harmonic transition-state theory on optB88-vdW//rev-vdW-DF2 gives the reaction H2* → 2 H* on Ru(10-15) precovered with 2.4 PhEt per nm² (1.69 nm² cell, PhEt: ethylbenzene) (remark: the same calculation in rev-vdW-DF2 missed its lab check on clean surfaces' barriers; an adsorbed state may be short-lived; it may split as it lands; getting through the layer probably has a higher barrier; no saddle, as the path falls straight to the products) a log10 of the forward rate coefficient in s⁻¹ at 200 °C of 9.6, a log10 of the forward rate coefficient in s⁻¹ at 300 °C of 9.9 and a log10 of the forward rate coefficient in s⁻¹ at 400 °C of 10.0.
harmonic transition-state theory on r2SCAN+rVV10//rev-vdW-DF2 gives the reaction Ir(hfac)(CO)2* + H* → Ir(CO)2* + Hhfac* on Ir(100) (Hhfac: hexafluoroacetylacetone (enol), hfac: hexafluoroacetylacetonate) (remark: the same calculation in rev-vdW-DF2 missed its lab check on barriers; the saddle is only one stage's, and another may be higher; the barrier may be too low, as DFT didn't follow the whole path; DFT didn't follow the whole path) a log10 of the forward rate constant in s⁻¹ at 200 °C, per site at unit coverages of 2.4, a log10 of the forward rate constant in s⁻¹ at 300 °C, per site at unit coverages of 4.3, a log10 of the forward rate constant in s⁻¹ at 400 °C, per site at unit coverages of 5.7 and a log10 of the reverse rate constant in s⁻¹ at 300 °C, per site at unit coverages of 0.1.
harmonic transition-state theory on r2SCAN+rVV10//rev-vdW-DF2 predicts that CHCHCHCHCCH(ads) → CHCHCH(ads) + CHCCH(ads) on mixed-terminated (Hf/N) HfN(100) (remark: the same calculation in rev-vdW-DF2 missed its lab check on barriers) has a log10 of the forward rate coefficient in s⁻¹ at 200 °C of 0.6, a log10 of the forward rate coefficient in s⁻¹ at 300 °C of 2.9, a log10 of the forward rate coefficient in s⁻¹ at 400 °C of 4.5 and a log10 of the reverse rate constant in s⁻¹ at 300 °C, per site at unit coverages of 3.6.
harmonic transition-state theory on r2SCAN+rVV10//rev-vdW-DF2 gives the reaction Ni(dmap)2* + H* → Ni(dmap)* + Hdmap* on Ni/Si-terminated NiSi(111) precovered with 2.6 H per nm² (1.54 nm² cell, Hdmap: 1-dimethylamino-2-propanol, dmap: 1-dimethylamino-2-propoxide) (remark: the same calculation in rev-vdW-DF2 missed its lab check on clean surfaces' barriers; the layer rearranges into a higher form than its reference, and a lower one may exist; the barrier may be far too high, as the path may not begin at the reactant's lowest pose; the barrier may be too low, as DFT didn't follow the whole path; may be too fast, as any rise to the separated fragments isn't counted) a log10 of the forward rate constant in s⁻¹ at 200 °C, per site at unit coverages of -14.0, a log10 of the forward rate constant in s⁻¹ at 300 °C, per site at unit coverages of -9.2 and a log10 of the forward rate constant in s⁻¹ at 400 °C, per site at unit coverages of -5.9.
harmonic transition-state theory on r2SCAN+rVV10//rev-vdW-DF2 gives the reaction MoO2(acac)2* → MoO2(acac)* + acac* on Mo(110) precovered with 4.6 H per nm² (1.75 nm² cell, acac: acetylacetonate) (remark: the same calculation in rev-vdW-DF2 missed its lab check on clean surfaces' barriers; an adsorbed state may be short-lived; the barrier may be too high, as the path starts above the reactants' lowest state; only an estimate, as no saddle converged; may be too fast, as any rise to the separated fragments isn't counted; further bonds break past the saddle) a log10 of the forward rate coefficient in s⁻¹ at 200 °C of 1.3, a log10 of the forward rate coefficient in s⁻¹ at 300 °C of 3.4 and a log10 of the forward rate coefficient in s⁻¹ at 400 °C of 4.8.
harmonic transition-state theory on rev-vdW-DF2 predicts that scission of surface-bound CHCHCHCHCCHCH into surface-bound CHCHCCHCH and C₂H₂ on Rh(100) (remark: this method missed its lab check on barriers) has a log10 of the forward rate coefficient in s⁻¹ at 200 °C of 4.9, a log10 of the forward rate coefficient in s⁻¹ at 300 °C of 6.5, a log10 of the forward rate coefficient in s⁻¹ at 400 °C of 7.5 and a log10 of the reverse rate constant in s⁻¹ at 300 °C, per site at unit coverages of 1.5.
harmonic transition-state theory on r2SCAN+rVV10//rev-vdW-DF2 gives the reaction Ru(EtCp)2* → Ru(EtCp)* + (EtCp)* on Al/Ru-terminated RuAl(110) (remark: the same calculation in rev-vdW-DF2 missed its lab check on barriers; the saddle is mainly another motion than the bond's breaking; the slab's lower magnetic state isn't used) a log10 of the forward rate coefficient in s⁻¹ at 200 °C of -6.8, a log10 of the forward rate coefficient in s⁻¹ at 300 °C of -3.3, a log10 of the forward rate coefficient in s⁻¹ at 400 °C of -0.8, a log10 of the reverse rate constant in s⁻¹ at 300 °C, per site at unit coverages of -21.1 and a log10 of the reactive uptake coefficient per gas-surface collision at T = 300 °C of -8.0.
harmonic transition-state theory on RPBE//rev-vdW-DF2 gives the reaction Ta(CH₃)₃Cl₂* → Ta(CH₃)₃Cl* + Cl* on Al-terminated Al₃Ta(110) precovered with 5.0 C₂H₅ per nm² (A = 1.4 nm²) (remark: the barrier may be too high, as the path starts above the reactants' lowest state; the layer rearranges into a higher form than its reference, and a lower one may exist; may be too fast, as any rise to the separated fragments isn't counted; the reactant is unbound in this method, so this means little) a log10 of the forward rate coefficient in s⁻¹ at 200 °C of -4.4, a log10 of the forward rate coefficient in s⁻¹ at 300 °C of -1.3 and a log10 of the forward rate coefficient in s⁻¹ at 400 °C of 0.9.